Computed values

When orthorhombic antipolar HfO2 (space group No. 61, Pbca) containing aluminum on 6.25% and tantalum on 6.25% of its cation sites (εxx = εyy = +2% referred to the polar phase's (001) plane, this phase's own lowest-energy orientation, one SQS realization, Hf28Al2Ta2O64) is calculated with PBEsol (remark: not checked against measurements), the energy relative to the monoclinic film is 94.8 meV per formula unit.